GGA-PBE run on SnSTe, sheet (remark: doubtful) finished: work function = 4.99 eV